Relaxed structures from a DFT study of interstitial H near the interface of Si3N4 on GaN(1-100)

They can include metastable forms and reference structures, such as a clean host or a free molecule. Learned potentials proposed many of the starting structures, and made any amorphous part.

A periodic cell (Ga80H19N150Si50, net moment 1 μB), relaxed in HSE06:
299
Lattice="12.7344 0 0 0 10.3688 0 -0.7444 -0.0573 24.4299" pbc="T T T"
H 7.714 9.988 0.084
Ga 4.681 2.478 0.48
Ga 7.796 2.638 0.474
N 4.586 4.512 0.516
Ga 10.962 2.488 0.562
Ga 1.474 2.559 0.678
N 1.316 4.609 0.71
N 7.707 4.658 0.68
N 1.442 9.643 0.652
N 10.839 4.493 0.754
N 10.885 9.73 0.774
Ga 1.292 7.719 0.924
Ga 4.563 7.786 0.932
N 4.731 9.739 0.906
Ga 7.729 7.739 1.014
Ga 10.854 7.757 0.976
N 7.784 9.683 1.051
Ga 12.57 0.005 1.574
N 3.1 1.971 1.622
N 6.261 2.029 1.594
N 9.348 1.987 1.562
N 12.561 1.958 1.589
Ga 2.973 5.171 1.583
Ga 3.03 0.011 1.675
Ga 6.12 5.165 1.683
Ga 9.293 5.169 1.741
Ga 12.456 5.172 1.7
Ga 6.226 0.094 1.838
Ga 9.374 0.051 1.783
N 2.932 7.12 1.761
N 6.107 7.099 1.852
N 9.297 7.106 1.91
N 12.437 7.128 1.869
N 2.975 4.546 3.448
Ga 3.022 2.593 3.466
Ga 6.183 2.605 3.471
Ga 9.341 2.588 3.463
Ga 12.527 2.573 3.46
N 6.131 4.543 3.51
N 12.494 4.523 3.522
N 2.975 9.729 3.501
N 12.536 9.745 3.46
N 9.306 4.526 3.553
Ga 2.943 7.763 3.581
Ga 6.128 7.78 3.639
Ga 12.487 7.785 3.64
N 6.164 9.743 3.62
N 9.361 9.743 3.591
Ga 9.316 7.781 3.678
Ga 1.38 0.006 4.412
N 1.403 1.96 4.389
N 4.592 1.96 4.423
N 7.761 1.961 4.424
N 10.938 1.954 4.407
Ga 1.373 5.167 4.414
Ga 4.538 5.182 4.438
Ga 4.548 0.009 4.465
Ga 7.763 0.012 4.496
Ga 10.969 0.005 4.452
Ga 7.718 5.181 4.47
Ga 10.911 5.168 4.47
N 1.361 7.123 4.494
N 4.524 7.134 4.507
N 7.711 7.131 4.542
N 10.909 7.122 4.549
N 1.366 9.72 6.249
Ga 1.378 2.581 6.252
Ga 4.564 2.592 6.274
Ga 7.742 2.588 6.282
Ga 10.928 2.575 6.272
N 1.371 4.532 6.261
N 4.543 4.543 6.277
N 7.714 4.535 6.298
N 10.904 4.524 6.303
Ga 1.357 7.76 6.316
Ga 4.531 7.772 6.332
N 4.532 9.729 6.286
N 7.743 9.724 6.304
N 10.946 9.717 6.284
Ga 7.712 7.769 6.357
Ga 10.902 7.759 6.36
Ga 2.938 -0.004 7.192
Ga 6.137 0.004 7.177
Ga 9.346 -0.013 7.186
N -0.206 1.935 7.198
N 9.337 1.941 7.202
N 2.965 1.951 7.194
N 6.147 1.958 7.215
Ga 2.953 5.17 7.211
Ga 6.127 5.177 7.228
Ga 9.304 5.159 7.232
Ga 12.51 5.151 7.205
N 2.941 7.123 7.231
N 12.505 7.106 7.229
Ga -0.203 10.35 7.206
N 6.116 7.13 7.251
N 9.3 7.112 7.252
Ga 2.959 2.591 9.042
N -0.23 4.496 9.039
N -0.201 9.69 9.036
N 2.934 9.719 9.017
N 6.129 9.735 8.982
N 9.329 9.692 8.991
Ga -0.21 2.545 9.06
Ga 6.143 2.603 9.072
Ga 9.33 2.565 9.057
N 2.957 4.54 9.054
N 6.124 4.546 9.064
N 9.277 4.512 9.068
Ga -0.259 7.734 9.054
Ga 9.27 7.737 9.084
Ga 2.929 7.763 9.054
Ga 6.111 7.779 9.082
Ga 4.54 0.038 9.87
Ga 7.737 -0.007 9.869
N 10.875 7.056 9.943
Ga 10.917 10.299 9.917
N 1.397 1.913 10
N 10.929 1.886 9.976
N 4.533 1.996 10.007
N 7.742 1.955 9.994
Ga 1.354 5.137 9.973
Ga 10.893 5.103 9.96
Ga 4.548 5.179 10.01
Ga 7.691 5.164 10.041
N 1.331 7.097 9.958
N 4.51 7.131 9.982
N 7.675 7.114 10.033
Ga 1.374 10.326 10.003
N 7.73 9.692 11.629
N 4.572 9.774 11.635
N 10.921 9.592 11.692
Ga 1.425 2.522 11.846
Ga 10.946 2.464 11.836
N 10.873 4.405 11.761
N 1.368 4.466 11.794
Ga 10.81 7.649 11.765
Ga 1.262 7.729 11.766
Ga 4.445 7.818 11.781
Ga 7.771 2.6 11.857
Ga 4.529 2.666 11.872
N 4.563 4.612 11.87
N 7.631 4.552 11.899
Ga 7.624 7.77 11.888
N 1.397 9.687 11.861
Ga 6.185 0.051 12.513
N 6.143 1.972 12.635
N -0.334 6.959 12.647
Ga 9.33 10.154 12.612
Ga -0.269 4.956 12.732
N 9.244 6.95 12.748
N 2.818 7.09 12.718
N 9.35 1.743 12.787
N -0.129 1.851 12.762
Ga 9.301 4.967 12.794
Ga 2.905 5.155 12.772
Ga -0.261 10.246 12.756
Ga 3.097 10.323 12.762
N 5.971 7.367 12.911
N 2.999 1.912 12.976
Ga 6.076 5.286 12.996
H 6.135 2.134 13.641
N 3.793 9.158 14.132
H 11.936 9.874 14.146
Si 2.624 7.973 14.244
N 8.921 9.203 14.189
Si -0.34 7.415 14.316
Si 5.407 8.55 14.321
N 6.313 9.974 14.329
N 9.289 3.889 14.374
N -0.343 4.036 14.374
N 3.125 4.307 14.411
Si 9.24 7.545 14.424
Si 9.546 2.197 14.51
Si -0.141 2.374 14.474
N 1.013 8.442 14.637
Si 2.87 2.626 14.651
N 5.961 4.95 14.924
N 10.835 7.513 14.968
N 11.127 1.767 15.126
Si 7.817 10.058 15.136
N 1.367 2.11 15.403
N 0.238 6.281 15.438
N 8.378 6.309 15.426
H 11.126 0.844 15.54
Si 4.434 4.378 15.508
N 8.527 1.239 15.607
N 2.823 7.139 15.705
N 5.511 7.536 15.687
N 4.235 2.61 15.807
Si 9.165 4.685 15.863
Si -0.401 4.816 15.879
Si 6.701 6.263 15.893
H 10.884 7.261 15.948
Si 1.223 7.435 16.12
H 7.329 3.48 16.409
N 7.591 9.071 16.482
N 10.743 4.869 16.554
Si 4.162 7.076 16.671
H 6.607 8.922 16.661
N 2.179 0.065 16.912
N 8.236 3.544 16.869
N 4.207 5.324 16.969
H 1.578 4.806 17.085
Si 1.588 1.717 17.151
N 0.634 4.462 17.229
Si 8.626 1.868 17.296
H 9.867 9.864 17.361
Si 4.408 2.175 17.472
N 0.742 7.983 17.609
N 6.583 6.162 17.685
Si 8.534 9.485 17.823
Si 0.988 9.681 17.889
N 12 9.907 18.001
N 4.775 0.525 18.057
N 3.84 8.066 18.075
Si 3.392 9.807 18.1
N 2.838 2.465 18.151
N 5.602 3.237 18.227
Si 5.353 5.032 18.195
Si 10.813 5.34 18.188
N 7.712 0.634 18.305
N 0.221 1.967 18.287
N 10.074 2.073 18.298
N 10.854 6.989 18.446
Si 12.026 8.16 18.537
Si 11.481 1.022 18.74
Si 0.36 3.677 18.725
N 8.498 8.075 18.74
H 2.342 6.159 18.924
Si 6.933 7.4 18.892
N 9.307 5.04 19.011
Si 6.212 0.166 19.067
N 2.071 9.82 19.246
N 11.573 4.181 19.25
Si 9.974 3.473 19.432
Si 3.436 6.987 19.422
N 6.113 8.84 19.42
Si 9.322 6.76 19.539
N 4.827 5.858 19.674
H 7.58 4.085 19.773
Si 5.781 2.701 19.899
Si 2.754 2.869 19.864
N 1.572 4.156 19.919
H 5.29 8.695 19.993
N -0.141 8.357 20.134
N 7.555 6.546 20.29
N 11.063 0.464 20.417
N 5.971 1.103 20.534
N 4.322 3.263 20.497
N 6.997 3.735 20.54
Si 1.49 8.919 20.542
H 7.246 5.628 20.571
N 2.861 7.85 20.826
H 12.087 3.355 20.943
N 2.122 1.81 21.023
N 9.474 2.806 20.971
H 11.05 6.804 21.021
N 10.068 7.07 21.033
Si 4.788 4.802 21.08
H 7.375 7.21 21.071
Si 11.892 9.517 21.213
H 2.78 1.148 21.405
Si 1.767 4.987 21.464
Si 10.654 1.722 21.605
N -0.614 2.562 21.575
N 0.724 9.783 21.834
Si 8.046 3.234 21.888
N 3.375 5.233 21.855
Si 0.973 2.339 22.169
Si 5.855 1.079 22.347
N 1.195 6.402 22.37
H 11.593 3.95 22.46
Si 2.644 7.482 22.517
Si 9.815 7.893 22.471
N 5.619 4.916 22.632
N 11.036 9.102 22.624
N 1.25 3.936 22.677
Si 6.973 8.488 22.653
N 8.469 4.643 22.831
N 8.577 9.131 22.811
N 7.107 2.152 22.93
N 11.487 4.874 22.895
N 5.75 9.72 22.855
N 2.705 9.21 23.146
N 4.375 1.341 23.323
N 10.189 1.372 23.259
Si 0.36 5.21 23.44
Si 4.105 5.327 23.408
Si 1.221 10.101 23.413
Si 7.024 5.39 23.494
Si 9.918 10.082 23.485
N 1.02 1.409 23.584
Si 9.977 5.193 23.57
Si 4.159 10.009 23.606
N 3.775 6.952 23.679
N 6.912 7.09 23.664
N 9.888 6.849 23.782
H 0.044 6.861 24.085

A periodic cell (Ga160H37N300Si100, charge +1), relaxed in HSE06:
597
Lattice="12.7344 10.3688 0 -12.7344 10.3688 0 -0.7444 -0.0573 24.4299" pbc="T T T"
H 7.735 9.908 0.001
Ga -1.789 2.441 0.531
N 4.561 4.475 0.529
Ga -8.049 12.789 0.455
Ga -1.799 12.807 0.528
Ga -4.95 12.963 0.454
Ga 7.8 12.973 0.457
N 4.557 14.848 0.537
N -11.305 9.607 0.619
N 1.427 9.606 0.608
Ga 4.659 12.842 0.554
Ga 1.468 2.525 0.663
N -5.041 4.608 0.702
N 1.296 4.577 0.7
N -1.89 9.688 0.692
N 10.848 9.691 0.692
Ga 1.454 12.893 0.661
N -1.902 14.826 0.748
N 1.301 14.935 0.689
N -5.041 14.982 0.7
N -1.905 4.457 0.754
N 4.741 9.717 0.817
Ga -1.898 7.723 0.93
Ga 1.277 7.682 0.909
Ga -8.181 7.757 0.939
Ga 4.554 7.753 0.933
N -8 9.694 0.857
Ga -1.893 18.093 0.931
Ga 1.28 18.056 0.91
Ga -5.018 7.719 0.964
Ga 7.721 7.708 0.971
N 7.778 9.649 0.983
N -4.966 9.655 0.979
Ga -0.198 10.331 1.521
Ga 12.546 10.335 1.524
N -3.397 12.32 1.543
N 6.25 12.347 1.55
N 9.336 12.318 1.54
N -0.191 1.92 1.557
Ga 2.955 5.136 1.581
Ga -9.703 10.342 1.641
Ga 3.022 10.337 1.632
N -9.638 12.302 1.601
N -0.193 12.285 1.553
N 3.082 12.299 1.612
N -6.48 12.363 1.58
Ga 2.944 15.515 1.588
Ga -3.451 5.141 1.745
Ga -0.29 5.144 1.697
Ga 6.106 5.131 1.689
N 2.918 7.093 1.75
Ga -3.38 10.381 1.737
Ga 9.364 10.379 1.742
Ga -3.451 15.505 1.74
Ga -0.289 15.512 1.69
Ga 6.114 15.513 1.695
N -6.628 7.071 1.84
N -0.318 7.102 1.847
N 6.103 7.073 1.838
Ga -6.513 10.426 1.796
Ga 6.228 10.408 1.793
N -0.315 17.469 1.848
N 2.914 17.458 1.758
N -3.451 7.077 1.878
N -3.446 17.444 1.878
Ga -0.211 2.542 3.438
Ga 3.023 2.562 3.449
N 2.972 4.517 3.441
N -0.206 9.719 3.42
Ga -3.395 12.925 3.447
Ga -0.215 12.91 3.438
Ga 9.343 12.927 3.448
N 2.97 14.884 3.443
N -0.206 20.088 3.423
N -3.428 4.496 3.549
N -0.242 4.494 3.514
N -9.756 9.702 3.474
N 2.979 9.701 3.463
Ga -6.552 12.943 3.458
Ga 3.013 12.933 3.466
Ga 6.181 12.938 3.459
N -6.605 14.883 3.51
N -3.427 14.866 3.547
N -0.24 14.861 3.509
N 6.129 14.875 3.507
Ga 2.938 7.734 3.572
Ga 6.13 7.748 3.626
Ga -6.603 7.756 3.626
Ga -3.422 7.753 3.65
Ga -0.256 7.759 3.621
N -6.567 9.718 3.587
N -3.378 9.716 3.552
N 6.164 9.715 3.58
N 9.358 9.715 3.554
Ga -0.254 18.129 3.621
Ga 2.939 18.108 3.576
Ga 9.316 7.75 3.65
N -1.798 1.927 4.391
N 1.401 1.934 4.369
Ga 1.372 5.14 4.408
Ga 4.536 5.155 4.434
Ga -11.356 10.349 4.384
Ga -1.772 10.347 4.425
Ga 1.376 10.345 4.382
Ga 4.551 10.348 4.442
Ga 10.966 10.346 4.427
Ga -8.181 10.352 4.445
N -8.142 12.304 4.411
N -4.973 12.304 4.412
N -1.798 12.296 4.392
N 1.396 12.299 4.372
N 4.591 12.3 4.405
N 7.759 12.3 4.402
Ga 1.369 15.511 4.41
Ga 4.536 15.526 4.434
Ga -1.822 5.143 4.465
Ga -5.015 5.154 4.466
N -8.209 7.109 4.495
N -5.021 7.104 4.529
N -1.831 7.099 4.533
N 1.354 7.1 4.48
N 4.524 7.11 4.495
N 7.715 7.106 4.528
Ga -4.97 10.356 4.474
Ga 7.765 10.351 4.471
Ga -5.015 15.522 4.465
Ga -1.822 15.51 4.462
N -1.829 17.467 4.533
N 1.354 17.469 4.483
Ga 1.388 2.559 6.238
N -11.358 9.703 6.229
N 1.377 9.702 6.226
Ga 1.385 12.928 6.241
Ga -1.798 2.554 6.26
N -5.011 4.513 6.291
N -1.821 4.503 6.296
N 1.382 4.513 6.255
N 4.553 4.523 6.272
Ga -5.012 7.749 6.345
Ga -1.826 7.739 6.346
Ga 1.364 7.741 6.305
Ga 7.723 7.748 6.345
Ga -8.193 7.753 6.322
Ga 4.541 7.752 6.322
N -8.189 9.71 6.27
N -4.981 9.704 6.285
N -1.781 9.698 6.262
N 4.545 9.71 6.266
N 7.752 9.704 6.282
N 10.954 9.698 6.263
Ga -8.161 12.94 6.264
Ga -4.984 12.936 6.272
Ga -1.799 12.922 6.26
Ga 4.574 12.94 6.265
Ga 7.75 12.935 6.27
N -5.01 14.884 6.292
N -1.82 14.872 6.295
N 1.381 14.88 6.255
N 4.553 14.89 6.271
Ga -1.825 18.107 6.347
Ga 1.364 18.111 6.307
N -0.196 1.918 7.186
Ga -3.42 5.14 7.227
Ga -0.213 5.134 7.198
Ga 2.966 5.154 7.207
Ga 6.139 5.16 7.225
N -6.607 7.114 7.245
N -3.426 7.094 7.246
N -0.223 7.091 7.22
N 2.951 7.109 7.223
N 6.127 7.115 7.245
Ga -12.927 10.332 7.19
Ga -9.783 10.348 7.179
Ga -3.379 10.337 7.175
Ga -0.193 10.331 7.189
Ga 2.951 10.347 7.178
Ga 9.355 10.336 7.174
Ga -6.584 10.355 7.167
Ga 6.149 10.354 7.166
N -9.76 12.304 7.185
N -6.577 12.31 7.209
N -3.387 12.292 7.194
N -0.197 12.286 7.188
N 2.975 12.303 7.183
N 6.157 12.309 7.206
N 9.345 12.291 7.191
Ga -3.42 15.509 7.227
Ga -0.214 15.503 7.198
Ga 2.965 15.523 7.206
Ga 6.138 15.529 7.224
N -3.426 17.463 7.246
N -0.223 17.46 7.221
N 2.951 17.477 7.223
Ga -0.19 2.534 9.05
Ga -3.388 2.551 9.049
N -0.208 4.486 9.033
Ga -0.241 7.723 9.045
Ga -9.782 7.755 9.048
Ga 2.953 7.754 9.048
N -9.774 9.711 9.01
N -6.582 9.724 8.976
N -3.388 9.68 8.983
N -0.18 9.681 9.024
N 2.961 9.711 9.009
N 6.151 9.724 8.975
N 9.346 9.68 8.983
Ga -9.752 12.951 9.035
Ga 2.982 12.951 9.035
N -0.209 14.854 9.033
Ga -0.241 18.093 9.046
N -0.18 20.05 9.025
N -3.44 4.499 9.064
N 2.984 4.532 9.052
Ga -3.447 7.724 9.079
Ga -6.602 7.768 9.077
Ga 6.133 7.768 9.078
Ga -3.387 12.92 9.051
Ga -0.191 12.902 9.051
Ga -6.571 12.961 9.067
Ga 6.163 12.96 9.067
N -6.588 14.904 9.062
N -3.439 14.869 9.065
N 2.984 14.9 9.051
N 6.145 14.903 9.061
Ga -3.447 18.093 9.08
Ga -1.822 5.094 9.95
N -1.841 7.047 9.941
N 1.353 7.093 9.949
Ga -1.798 10.288 9.909
Ga 7.757 10.35 9.872
Ga 10.937 10.288 9.909
Ga -8.167 10.401 9.871
Ga -4.977 10.35 9.872
Ga 4.567 10.4 9.872
N -1.842 17.416 9.941
N 1.353 17.461 9.948
N -1.785 1.876 9.968
N 1.419 1.908 9.993
Ga 1.379 5.132 9.963
Ga -5.024 5.154 10.043
Ga 4.577 5.175 10.015
N -8.2 7.127 9.983
N -5.04 7.105 10.037
N 4.534 7.128 9.984
N 7.695 7.106 10.039
Ga -11.336 10.322 9.993
Ga 1.398 10.321 9.993
N -1.785 12.244 9.97
N -4.972 12.314 9.996
N 1.419 12.276 9.993
N 7.762 12.313 9.994
N -8.18 12.361 10.008
N 4.555 12.359 10.008
Ga -5.024 15.523 10.044
Ga -1.822 15.462 9.951
Ga 1.379 15.5 9.963
Ga 4.576 15.543 10.015
N -4.974 9.684 11.638
N 7.76 9.684 11.638
N -8.119 9.779 11.643
N 4.615 9.779 11.644
N -1.786 9.586 11.69
N 10.95 9.586 11.689
Ga -1.758 2.459 11.825
Ga 1.461 2.525 11.837
N -1.831 4.401 11.754
N 1.407 4.469 11.786
Ga -1.9 7.643 11.765
Ga 1.298 7.734 11.754
Ga -8.248 7.823 11.784
Ga 4.486 7.823 11.785
Ga -1.76 12.826 11.828
Ga 1.459 12.892 11.838
N -1.832 14.768 11.755
N 1.406 14.836 11.786
Ga -1.899 18.012 11.764
Ga 1.297 18.104 11.754
N -5.076 4.548 11.905
N 4.61 4.618 11.883
Ga -5.081 7.762 11.895
Ga 7.654 7.762 11.896
N -11.3 9.692 11.855
N 1.435 9.692 11.855
Ga -8.168 13.04 11.873
Ga -4.936 12.963 11.859
Ga 4.567 13.039 11.873
Ga 7.799 12.964 11.857
N -5.075 14.916 11.907
N 4.61 14.986 11.882
Ga -6.508 10.415 12.542
Ga 6.228 10.414 12.543
N -0.299 6.964 12.639
Ga -3.375 10.146 12.62
Ga 9.361 10.146 12.617
N -6.56 12.336 12.646
N 6.175 12.335 12.646
N -0.299 17.329 12.636
Ga -0.234 4.964 12.709
N 2.855 7.102 12.708
Ga -12.961 10.247 12.748
Ga -0.228 10.246 12.746
Ga -0.235 15.33 12.709
N 2.856 17.469 12.705
N -0.095 1.854 12.753
Ga -3.402 4.96 12.786
Ga 2.945 5.167 12.763
N -3.464 6.943 12.765
Ga -9.596 10.334 12.766
Ga 3.139 10.333 12.767
N -3.352 12.106 12.79
N 9.384 12.106 12.786
N -0.095 12.22 12.754
Ga -3.401 15.327 12.788
Ga 2.944 15.535 12.762
N -3.463 17.31 12.766
N -6.732 7.371 12.934
N 6.002 7.372 12.937
Ga -6.614 5.301 13.04
Ga 6.121 5.3 13.041
N -9.699 12.299 12.982
N 3.034 12.297 12.984
H 6.169 12.512 13.65
H -6.568 12.511 13.651
N -8.888 9.164 14.137
N 3.846 9.165 14.141
H -0.765 9.872 14.138
H -0.764 20.245 14.14
Si -10.06 7.981 14.227
Si 2.673 7.982 14.23
N -3.768 9.2 14.206
N 8.967 9.198 14.201
Si -0.297 7.424 14.305
Si -7.276 8.553 14.349
Si -0.296 17.789 14.302
N -3.433 3.883 14.368
N -0.306 4.051 14.353
N 3.172 4.351 14.416
Si -3.457 7.543 14.442
Si 5.459 8.554 14.351
N -6.36 9.969 14.368
N 6.376 9.969 14.371
N -3.431 14.252 14.372
N -0.308 14.415 14.353
N 3.17 14.718 14.415
Si -3.455 17.911 14.441
Si -3.149 2.194 14.503
Si -0.103 2.389 14.458
Si -3.152 12.563 14.508
Si -0.107 12.754 14.458
N 1.06 8.451 14.621
N 1.06 18.816 14.614
Si -9.823 13.037 14.651
Si 2.909 13.036 14.65
N -1.855 7.508 14.964
N -6.716 15.371 14.992
N 6.017 15.369 14.992
N -1.852 17.876 14.963
N -1.565 1.781 15.119
N -1.567 12.146 15.122
Si -4.855 10.042 15.183
Si 7.884 10.04 15.18
N 1.401 2.154 15.398
N 0.283 6.297 15.438
N 1.399 12.518 15.402
N 0.287 16.66 15.432
H -1.559 0.858 15.533
Si 4.476 4.429 15.527
N -4.314 6.321 15.489
H -1.562 11.221 15.531
Si 4.474 14.8 15.526
N -4.312 16.69 15.49
N -4.15 11.6 15.627
N 8.589 11.598 15.621
N 2.877 7.155 15.697
N 2.878 17.522 15.693
N -7.157 7.58 15.752
N 5.58 7.582 15.757
N -8.467 13.032 15.813
N 4.262 13.032 15.816
Si -3.558 4.684 15.851
Si -0.365 4.829 15.852
H -1.8 7.265 15.944
Si -3.555 15.053 15.855
Si -0.364 15.195 15.851
H -1.796 17.642 15.946
Si -5.976 6.309 16.029
Si 6.76 6.307 16.029
Si 1.275 7.455 16.1
Si 1.276 17.822 16.096
H 7.327 13.887 16.447
N -1.962 4.853 16.514
N -5.041 9.048 16.545
N 7.705 9.042 16.54
H -5.408 13.892 16.455
N -1.959 15.223 16.518
Si -8.536 7.126 16.691
Si 4.199 7.123 16.69
H -6.013 8.79 16.673
H 6.734 8.775 16.667
N -4.485 3.559 16.877
N -10.513 10.487 16.907
N 2.213 10.489 16.924
N -4.484 13.931 16.881
N 4.269 5.382 16.988
N 4.264 15.75 16.986
Si 1.612 1.763 17.139
H 1.571 4.871 17.123
Si 1.605 12.138 17.144
H 1.573 15.243 17.121
N 0.633 4.505 17.24
N 0.64 14.863 17.235
Si -4.089 12.254 17.291
Si 8.654 12.253 17.283
Si -8.321 12.619 17.476
Si 4.41 12.62 17.475
N 0.794 8.033 17.581
H -2.834 9.786 17.595
H 9.911 9.78 17.601
N 0.792 18.398 17.572
N -6.127 6.267 17.895
N 6.611 6.264 17.897
Si 8.532 9.467 17.946
Si -11.7 9.727 17.863
Si 1.02 9.732 17.87
N -0.694 20.319 17.948
Si -4.212 9.474 17.95
N -0.702 9.952 17.954
N -7.96 10.982 18.037
N 4.765 10.979 18.032
Si -1.876 5.337 18.123
N -8.886 8.113 18.077
N 3.832 8.11 18.08
Si 3.418 9.848 18.106
Si -9.309 9.854 18.103
N -9.896 12.899 18.144
Si -1.871 15.711 18.127
Si 5.375 5.095 18.25
N 2.838 12.893 18.155
N -7.122 13.667 18.246
N 5.605 13.668 18.246
Si 5.37 15.473 18.248
N 0.232 2 18.273
N -2.641 2.113 18.279
N -1.835 7.032 18.306
N -5.003 11.043 18.302
N 7.734 11.04 18.287
N 0.235 12.369 18.292
N -2.641 12.489 18.28
N -1.829 17.405 18.313
Si -0.666 8.212 18.466
Si -0.655 18.586 18.47
Si -1.238 1.051 18.708
Si 0.362 3.699 18.725
Si -1.25 11.424 18.71
Si 0.37 14.079 18.731
H 2.342 6.174 18.829
H 2.339 16.578 18.836
N -3.405 5.13 18.975
N -4.278 8.08 18.962
N 8.456 8.08 18.969
Si 6.207 10.648 18.991
Si -6.531 10.656 19.027
N -3.4 15.502 18.977
N -1.167 4.216 19.243
N -10.646 9.849 19.244
N -1.16 14.589 19.249
Si -5.881 7.519 19.272
Si 6.853 7.514 19.268
N 2.073 9.854 19.267
Si -2.779 3.516 19.407
Si -3.205 6.839 19.387
Si 3.415 6.988 19.392
N -6.695 9.017 19.408
N 6.039 9.014 19.381
Si -2.778 13.891 19.412
Si -3.2 17.211 19.391
Si 3.418 17.381 19.402
N 4.769 5.864 19.707
N 4.76 16.23 19.704
Si 2.749 2.89 19.861
N 1.561 4.175 19.92
H -5.226 4.353 19.892
Si -6.953 13.149 19.913
Si 5.787 13.157 19.905
Si 2.761 13.289 19.859
N 1.587 14.586 19.904
H -5.236 14.725 19.895
N -0.17 8.358 20.081
H -7.39 8.943 20.145
H 5.304 8.933 20.076
N -0.15 18.74 20.08
N -1.701 10.831 20.362
N 11.047 10.833 20.364
Si -11.255 8.927 20.52
Si 1.458 8.88 20.519
N 6.022 11.549 20.484
N -6.727 11.555 20.512
N 4.312 13.649 20.532
N -8.436 13.653 20.512
H 1.99 11.254 20.602
N -5.789 14.221 20.591
N 6.954 14.218 20.588
N -9.923 7.826 20.811
N 2.801 7.804 20.796
N -3.293 2.827 20.931
H -0.667 3.345 20.949
N -3.295 13.201 20.932
H -0.668 13.692 20.947
N -2.772 6.883 21.009
N -5.861 7.232 21.002
N 6.862 7.25 21.005
N -10.634 12.183 20.998
N 2.123 12.178 20.995
N -2.768 17.258 21.011
Si 4.773 4.814 21.112
Si 4.787 15.195 21.115
H -2.066 6.173 21.217
Si -0.879 9.51 21.162
H -2.062 16.549 21.221
Si -0.863 19.881 21.166
H -5.706 6.277 21.286
H 6.899 6.288 21.301
H -9.991 11.492 21.354
Si 1.743 4.971 21.468
Si 1.756 15.369 21.458
Si -2.12 1.709 21.558
N -0.645 2.54 21.564
Si -2.136 12.073 21.56
N -0.655 12.893 21.572
N -12.043 9.775 21.812
N 0.687 9.795 21.787
N 3.345 5.259 21.881
Si -4.72 13.609 21.878
Si 8.022 13.609 21.874
N 3.356 15.611 21.881
Si 0.943 12.677 22.145
Si 0.95 2.314 22.154
Si 5.946 11.358 22.228
Si -6.852 11.385 22.3
N 1.147 6.377 22.36
Si -2.959 7.823 22.387
Si -5.801 8.27 22.442
N 1.162 16.752 22.37
Si -2.955 18.198 22.388
H -1.17 3.9 22.472
Si 2.626 7.39 22.48
Si 6.95 8.264 22.45
N -1.761 9.056 22.53
H 3.61 11.96 22.481
H -1.17 14.271 22.467
Si 2.625 17.814 22.503
N -1.765 19.432 22.527
N -4.223 9.029 22.648
N 1.237 14.272 22.637
N 1.221 3.91 22.668
N 8.509 9.039 22.651
N -6.993 9.593 22.672
N 5.742 9.624 22.694
N -7.157 15.229 22.682
N 5.579 15.217 22.692
N -4.29 4.595 22.865
N -1.283 4.841 22.869
N -5.624 12.482 22.909
N 7.1 12.467 22.9
N -4.286 14.974 22.858
N -1.275 15.212 22.865
N -10.046 9.179 23.106
N 2.669 9.153 23.08
N -2.611 11.684 23.197
N 4.32 11.651 23.17
N 10.124 11.693 23.196
N -8.306 11.625 23.307
Si 0.328 5.183 23.434
Si 4.081 5.298 23.44
Si -2.908 10.015 23.388
Si 9.836 10.024 23.39
Si -11.519 10.075 23.387
Si 1.204 10.068 23.374
Si 0.34 15.548 23.424
Si 4.077 15.673 23.437
Si -5.74 5.337 23.527
Si -8.551 9.923 23.533
Si 4.155 9.867 23.497
Si -5.738 15.703 23.525
N 1.017 1.383 23.564
Si -2.781 5.154 23.585
N -5.842 7.032 23.647
N 1.037 11.751 23.563
Si -2.778 15.526 23.578
N -2.848 6.816 23.733
N -8.99 6.93 23.691
N 3.76 6.937 23.679
N 6.89 7.034 23.65
N -2.846 17.19 23.732
H 0.009 6.814 24.081
H 0.015 17.172 24.089
H -5.771 9.854 24.425
